Computed values

At the r2SCAN with HSE06 band edges level, a magnesium substitutional on titanium in anatase titania (remark: the host's gap is unsure; the carriers probably lie mostly on the host's atoms) shows a (+1/+2) CTL above the VBM of 0.78 eV and a (+1/+2) CTL below the CBM of 2.85 eV.
According to DD-RSH-CAM, a manganese substitutional on germanium in zinc-blende GeSi (remark: less sure for a partly filled d or f shell; a charge may not be stable; this method missed its lab check) has a (-2/-1) CTL above the VBM of 0.82 eV and a (-2/-1) CTL below the CBM of 0.19 eV.
According to HISS, a gold substitutional on silicon in beta-silicon nitride (overall spin moment 0 μB when the defect charge is -1, 1 μB when it is -2, metastable arrangement when it is -2) (remark: the spin is unsure; this method missed its lab check) has a (-2/-1) CTL above the VBM of 2.67 eV and a (-2/-1) CTL below the CBM of 3.96 eV.
According to HSE, a carbon substitutional on nitrogen in monoclinic ScAl7N8 in Cm (ordered alloy, 4b site with 3 Al and 1 Sc nearest neighbors at an average distance of 1.91 Å) (remark: a charge may not be stable; an unsure finite-size correction; the carriers may be the host's own; the host's gap may be too narrow; not checked against measurements) has a (+4/+5) CTL above the VBM of 0.26 eV and a (+4/+5) CTL below the CBM of 5.11 eV.
At the r2SCAN+rVV10 with HSE06 band edges level, interstitial P in 2H-MoTe2 in P63/mmc (remark: a lower state may be missing; a charge may not be stable) shows a (-1/+1) CTL above the VBM of 1.07 eV and a (-1/+1) CTL below the CBM of 0.11 eV.
At the r2SCAN+rVV10 level, vanadium on Hf's site in free-standing monolayer 1T-HfS2 (remark: the carrier is lower when delocalised; one charge is never the lowest in HSE06 (negative U); such values missed their lab check) shows a (+1/+2) CTL above the VBM of -0.86 eV, a (+1/+2) CTL below the CBM of 2.48 eV and a (+2/+1) charge transition level relative to the vacuum level of -7.56 eV.
According to DD-r2SCAN, a nitrogen substitutional on oxygen in α-aluminum oxide in R-3c (lowest-energy configuration for each charge state) (remark: the spin is unsure; not checked against measurements) has a (0/+1) CTL above the VBM of 1.99 eV, a ∂(ε(+1/0) − E_VBM)/∂P of -7 meV/GPa and a pressure coefficient of EC − ε(+1/0) of 58 meV/GPa.
At the HSE level, substitutional arsenic in cubic carbon in Fd-3m (net spin moment: 0 μB for charge +1, 1 μB for charge 0) shows a (0/+1) CTL above the VBM of 5.11 eV and a (0/+1) CTL below the CBM of 0.19 eV.
According to r2SCAN+rVV10 on r2SCAN geometries, an interstitial Zn in OSG (SiCOH) (a quarter of bridging linkages CH2) (averaged over cells with only the lowest-energy site of each counted) (remark: not checked against measurements; the glass is a bond-switching model) has a (0/+2) CTL above the VBM of 1.37 eV.
According to DD-RSH-CAM, a boron substitutional on strontium in cubic STO (remark: this method missed its lab check) has a (0/+1) CTL above the VBM of 3.81 eV and a (0/+1) CTL below the CBM of 0.45 eV.
According to G0W0@r2SCAN + r2SCAN relaxation energies, a cerium substitutional on aluminum in wurtzite aluminum nitride (remark: less sure for a partly filled d or f shell; the host's gap may be too narrow; a doubtful quasiparticle; not converged with the cell's size; not checked against measurements) has a (0/+1) CTL above the VBM of 2.93 eV.
According to DD-r2SCAN, a native silicon interstitial in quartz (silicon dioxide) in P3_221 (overall spin moment 0 μB when the defect charge is +2, 1 μB when it is +1, metastable arrangement when it is +1) has a (+1/+2) CTL above the VBM of 6.46 eV and a (+1/+2) CTL below the CBM of 4.12 eV.
According to r2SCAN+rVV10, Ni substituting for W in free-standing monolayer 2H-WS2 (remark: such values missed their lab check) has a (-2/-1) CTL above the VBM of 2.37 eV, a (-2/-1) CTL below the CBM of -0.40 eV and a (-1/-2) charge transition level relative to the vacuum level of -3.58 eV.
At the r2SCAN with HSE06 band edges level, nickel in an interstitial position in monoclinic boron carbide in Cm (remark: a lower state may be missing; less sure for a partly filled d or f shell; the host's gap may be too narrow) shows a (0/+1) CTL above the VBM of 1.09 eV and a (0/+1) CTL below the CBM of 2.71 eV.
At the HSE06 on r2SCAN geometries level, a single interstitial Mo atom in a-GeO2 (averaged over cells with only the lowest-energy site of each counted) (remark: not checked against measurements; a learned potential made the glass) shows a (+2/+3) CTL above the VBM of 2.10 eV, a (+1/+2) CTL above the VBM of 2.61 eV and a (0/+1) CTL above the VBM of 3.81 eV.
At the r2SCAN+rVV10 + spin-orbit coupling level, N_Si point defect in suspended monolayer WSi2N4 (remark: such values missed their lab check) shows a (-1/0) CTL above the VBM of 0.71 eV, a (-1/0) CTL below the CBM of 1.52 eV and a (0/-1) charge transition level relative to the vacuum level of -4.51 eV.
According to DD-RSH-CAM, arsenic in an interstitial position in rhombohedral yttrium oxyfluoride in R-3m (remark: a lower state may be missing; the guest may have taken a host atom's site; an unsure finite-size correction; the host's gap may be too wide; this method missed its lab check) has a (+3/+5) CTL above the VBM of 2.77 eV and a (+3/+5) CTL below the CBM of 5.75 eV.
According to r²SCAN, Sn on Y's site in cubic Y2O3 in Ia-3 (in its lowest form at each charge) (remark: not checked against measurements) has a (-1/+1) CTL above the VBM of 3.29 eV, a ∂(ε(+1/-1) − E_VBM)/∂P of 47 meV/GPa and a pressure coefficient of EC − ε(+1/-1) of -20 meV/GPa.
At the DD-RSH-CAM level, a palladium substitutional on carbon in 4H-silicon carbide in P6_3mc (2b site, CN = 4 (Si), d_avg = 1.88 Å) (remark: less sure for a partly filled d or f shell) shows a (+1/+2) CTL above the VBM of 1.83 eV, a (+1/+2) CTL below the CBM of 1.50 eV, a (0/+1) CTL above the VBM of 2.27 eV, a (0/+1) CTL below the CBM of 1.07 eV, a (-1/0) CTL above the VBM of 3.16 eV and a (-1/0) CTL below the CBM of 0.18 eV.
At the HSE level, an aluminum substitutional on zirconium in triclinic HZO in P-1 (ordered phase of the alloy) (remark: the host's gap may be too narrow; not checked against measurements) shows a (-1/+1) CTL above the VBM of 1.25 eV and a (-1/+1) CTL below the CBM of 4.19 eV.
At the r2SCAN+rVV10 on r2SCAN geometries level, interstitial Mg in a-SiN:H with 20 at.% H (averaged over cells with only the lowest-energy site of each counted) (remark: not checked against measurements; the glass is a bond-switching model; the guest binds to a flaw of the glass in some cells; a charge between them is left out, as it didn't stay on the guest) shows a (0/+2) CTL above the VBM of 1.54 eV.
At the r2SCAN+rVV10 with HSE06 band edges + a hydrogenic model with r2SCAN's band mass level, nitrogen in an interstitial position in alpha-stannous oxide in P4/nmm (remark: an unsure finite-size correction; a lower state may be missing; this method missed its lab check) shows a (-1/0) CTL above the VBM of 0.11 eV and a (-1/0) CTL below the CBM of 0.16 eV.
According to r2SCAN+rVV10 with HSE06 band edges, ruthenium in an interstitial position in orthorhombic GeAsSe in Pnna (remark: a lower state may be missing; less sure for a partly filled d or f shell) has a (+1/+2) CTL above the VBM of 0.59 eV, a (+1/+2) CTL below the CBM of 1.68 eV, a (0/+1) CTL above the VBM of 0.92 eV, a (0/+1) CTL below the CBM of 1.35 eV, a (-1/0) CTL above the VBM of 1.50 eV and a (-1/0) CTL below the CBM of 0.77 eV.
According to G0W0@r2SCAN + r2SCAN+rVV10 relaxation energies, interstitial Ru in gamma-InSe in R3m (remark: a lower state may be missing; less sure for a partly filled d or f shell; not converged with the cell's size; not checked against measurements) has a (0/+1) CTL above the VBM of 0.32 eV.
At the DD-r2SCAN level, a defect pair of substitutional aluminum and carbon in an interstitial position in diamond cubic silicon (lowest-energy configuration for each charge state) shows a (-1/0) CTL above the VBM of 0.78 eV, a ∂(ε(0/-1) − E_VBM)/∂P of 2 meV/GPa and a pressure coefficient of EC − ε(0/-1) of -19 meV/GPa.
At the DD-RSH-CAM level, interstitial F in beta-Ga2O3 in C2/m (remark: a lower state may be missing; the guest may have taken a host atom's site; the carriers may be the host's own; a charge may not be stable; the host's gap may be too wide; this method missed its lab check) shows a (+2/+3) CTL above the VBM of 1.43 eV and a (+2/+3) CTL below the CBM of 4.32 eV.
According to r2SCAN with HSE06 band edges, a tin substitutional on magnesium in rutile magnesium fluoride (remark: a charge may not be stable; the host's gap may be too narrow) has a (0/+1) CTL above the VBM of 4.49 eV and a (0/+1) CTL below the CBM of 4.98 eV.
At the HSE level, O interstitial defect in amorphous InGaZnO4, cooling rate = 3 K/ps (at a site where it rests at charge 0 as a peroxide ion, with O bonded to Ga at 1.89 Å, In at 2.19 Å, and O bonded to Zn at 1.96 Å, In at 2.25 Å, Ga at 2.33 Å) (remark: a learned potential made the glass; not checked against measurements, and a related check on crystals missed; one site in one model) shows a (-2/0) CTL above the VBM of 1.46 eV.
At the HSE06 + a hydrogenic model with r2SCAN's band mass level, a germanium substitutional on antimony in zinc-blende indium(III) antimonide (remark: an unsure finite-size correction; spin-orbit coupling matters here, and is left out; this method missed its lab check) shows a (-1/0) CTL above the VBM of 0.02 eV and a (-1/0) CTL below the CBM of 0.35 eV. In the lab, InSb (F-43m) shows a defect level above the valence band of 8.6 meV (single crystal, for Ge, acceptor, thermal activation energy, Na 1.6e15 cm-3, 90% compensated, before irradiation, Hall effect vs temperature) and a defect level above the valence band of 9.25 meV (for Ge, acceptor, Sb site, far-infrared absorption).
At the dielectric-dependent range-separated hybrid r2SCAN level, C on B's site beside C on N's site in free-standing monolayer h-BN (remark: such values missed their lab check) shows a (0/+1) CTL above the VBM of 1.16 eV, a (+1/0) charge transition level relative to the vacuum level of -6.68 eV, a (-1/0) CTL above the VBM of 7.26 eV and a (0/-1) charge transition level relative to the vacuum level of -0.58 eV.
According to r2SCAN+rVV10 with HSE06 band edges, tantalum in an interstitial position in monoclinic arsenic selenide (remark: a lower state may be missing; spin-orbit coupling matters here, and is left out; less sure for a partly filled d or f shell; a charge may not be stable; an unsure finite-size correction) has a (+1/+4) CTL above the VBM of 0.27 eV and a (+1/+4) CTL below the CBM of 1.73 eV.
According to r2SCAN with HSE06 band edges, a rhodium substitutional on indium in bixbyite indium(III) oxide (at the 8a Wyckoff position with 6 O nearest neighbours, average distance 2.18 Å) (remark: less sure for a partly filled d or f shell; the host's gap may be too narrow) has a (+1/+2) CTL above the VBM of 0.87 eV, a (+1/+2) CTL below the CBM of 1.74 eV, a (0/+1) CTL above the VBM of 1.67 eV and a (0/+1) CTL below the CBM of 0.94 eV.